Simulation summary

O-vacancy defect near the interface between SiO₂ and Ge(001), 0.7 Å deep in the a-SiO₂ layer measured from interface 2, bonded to 1 Ge and 1 Si by hybrid DFT (HSE06) (remark: one site in one model; one charge is only metastable; this method missed its lab check; includes rebonding) → offset ΔQ of the potential energy minima in the configuration coordinate diagram, +2/0 12.4 amu^½ Å
InGaZnO₄ (space group No. 10), Al-O pair (Al_{Ga}–Oᵢ), cation-ordered structure, total magnetic moment 1 μB for q = -1 and 0 μB for q = -2, metastable configuration at q = -2 by hybrid DFT (HSE06) (remark: one charge is never the lowest (negative U); the pair isn't bound at some charges) → generalized coordinate change ΔQ, charge states -1/-2 6.03 amu^½ Å, maximum atomic displacement between charge states -1 and -2 0.71 Å